Calculated properties

| Compound | Symmetry | System | Functional | Remark | Result |
|---|---|---|---|---|---|
| monoclinic InAl4As3Sb2 | Cm | (010) surface plane, 8.4-Å-thick slab | HSE06 | - | calculated band gap 1.60 eV |
| RuPtAl2 | P4/mmm | neutral Al vacancy, 32-atom cell, from the pure elements | r2SCAN+SOC | doubtful: it includes the strain energy of another functional's geometry | E_f 2.80 eV |
| cubic MgPd2Sb | Fm-3m | (110) surface plane, 6.8-Å-thick slab | WC | - | DOS within ~0.2 eV of EF 0.554 states/eV per atom |
| triclinic strontium metasilicate (SrSiO3) | P-1 | point defect Lu_Sr (site 3 of 3), 1 of 6 replaced | HSE06 | - | calculated largest energy gap near the Fermi level 4.843 eV; calculated HOMO-LUMO energy gap ΔEHL 0.319 eV; net magnetic moment of the simulation cell (spin only) 1 Bohr magnetons; largest on-site spin moment 0.113 Bohr magnetons |
| NbCuSe2 | P63mc | (11-20) surface, 8.8 Å film | PBEsol | - | work function φ 4.37 eV |
| monoclinic Ge2PtS2Te2 | C2/m | sheet, 3-layer stack | LDA | - | electron affinity χ 5.25 eV |
| rhombohedral Si4C | R-3m | (11-20) surface plane, 7.0-Å-thick slab | r2SCAN | - | surface energy per unit area 1.11 J/m^2 |
| monoclinic Ge2ZrF8 | C2/m | - | rVV10 | - | lowest zone-centre optic mode frequency (negative when imaginary) 63.27 cm⁻¹ |
| zinc-blende BeSe | F-43m | Ge substituting for Se, 1 in 27 | r2SCAN | - | lattice parameter a 5.168 Å; mean dopant–neighbour distance over the 4 closest atoms 2.310 Å; per-atom volume change ΔV/V0 0.316 % |
| Hf2NbTe2 | I4/mmm | sheet, 1 layer | SCAN+rVV10 | doubtful | DOS within ~0.2 eV of EF 0.550 states/eV per atom |
| FeCl3 | P1 | Mn substituting for Fe (site 1 of 2), 1 in 8 | r2SCAN+D3(BJ) | doubtful: it includes the strain energy of another functional's geometry | substitution energy -0.63 eV |
| monoclinic Sc6As3Sb2Bi | C2/m | - | PBEsol | - | formation energy per atom -1.14 eV/atom |